* BaPdAuGa₂ in P4/nmm: r2SCAN states at the Fermi level per eV per atom of its element (Ba 5d) 0.43, states at the Fermi level per eV per atom of its element (Pd 4d) 0.19, states at the Fermi level per eV per atom of its element (Au 5d) 0.085, states at the Fermi level per eV per atom of its element (Ga 4s) 0.056, states at the Fermi level per eV per atom of its element (Ga 4p) 0.53
* Ba₂Au₃GaGe₄ in P-4m2: r2SCAN nearest neighbours (Au–Ge) 2.63 Å, nearest neighbours (Ga–Ge) 2.69 Å, nearest neighbours (Ba–Ge) 3.50 Å